Simulation summary

| crystal | space group | case | method | result |
|---|---|---|---|---|
| Hf4Mo3Mn5 | P-6m2 | - | r2SCAN meta-GGA | magnetization M 0.00 μB/atom |
| MgNi4Al6SiO16 | I-42d | - | r2SCAN meta-GGA | largest atom-resolved magnetic moment 1.62 μB; Js 0.00 T; energy advantage of parallel spin alignment over the best alternative arrangement -5.3 meV per magnetic atom |
| CrO | P4_2/mmc | - | HSE06 hybrid DFT | V/N 11.7 Å³/atom |
| AlTiTaO6 | P321 | - | the RPA on formation and cohesion (on r2SCAN's orbitals) | RPA cohesive energy 6.59 eV/atom |
| BaFe2GeSe6 | P2_12_12 | - | r2SCAN meta-GGA | magnetization M 0.00 μB/atom |
| AgScF6 | Fm-3m | (311) surface | r2SCAN meta-GGA | surface energy σ 0.40 J/m2 |
| CaGa2WTe6 | P-1 | - | r2SCAN meta-GGA | V/N 32.6 Å³/atom |
| Mn2ZnAl | P4/mmm | - | r2SCAN meta-GGA | theoretical density 6.06 g/cm³; energy relative to the most stable decomposition products 26 meV atom⁻¹; cohesion energy 3.07 eV/atom; N(EF) 0.46 per eV per atom |
| Ge3MoN3 | P4/nmm | - | r2SCAN meta-GGA | magnetization M 0.00 μB/atom |
| Ag2CdGePo4 | I-4 | - | r2SCAN+rVV10 | theoretical density 7.38 g/cm³; energy relative to the most stable decomposition products 102 meV atom⁻¹; cohesion energy 2.67 eV/atom; N(EF) 0.02 per eV per atom |
| Li2CrO3 | Fddd | - | r2SCAN+U | largest altermagnetic splitting between spin-up and spin-down bands 0.22 eV; avg. altermagnetic splitting ΔE_avg 0.054 eV; energy of the lowest non-altermagnetic order relative to the lowest altermagnetic order 4.5 meV per magnetic atom |
| GeSb2Po2Te2 | R-3m | - | r2SCAN+rVV10 | ΔEf -0.07 eV/atom |
| LaCrO3 | R-3c | - | derived from the RPA on the spins' coupling (on r2SCAN+U's orbitals) | EFM − E_AFM for the lowest antiparallel configuration (RPA) 69 meV per magnetic atom |
| Cu3FeO3 | Pca2_1 | - | r2SCAN+U | G-modulus 14 GPa; modulus of elasticity in tension 40 GPa |
| ScWP2 | P1 | - | r2SCAN+rVV10 | V/N 16.7 Å³/atom |
| NbAl2C3 | R-3m | - | r2SCAN+rVV10 | ΔEf -0.28 eV/atom |